HSE06 gives Fe₂Zn₂OSe₃ (C222, orthorhombic) a highest spin magnetic moment among all atomic sites of 3.528 Bohr magnetons.